Computed values

We ran RPBE//r2SCAN+rVV10 on the reaction 1/2 Cl2(g) → Cl(surface) on Ge(111):Cl with one Cl on every top-layer Ge atom, plus 9.6 adsorbed Cl per nm² (1.25 nm² cell) (remark: r2SCAN+rVV10 missed its lab check on metals; a rebuilt layer, which a real surface needn't reach) and found that its mean energy of reaction for building up this coverage from zero is -0.94 eV and its interval-averaged reaction energy (coverage from 6.4/nm² to the current coverage) is -0.98 eV.
When the reaction 1/2 Cl2(g) → Cl(surface) on initially bare GaN(10-10), after adsorbing 2.0 Cl per nm² (0.99 nm² cell) is calculated with r2SCAN+rVV10 (remark: not checked against measurements), the mean energy of reaction for building up this coverage from zero is -1.75 eV.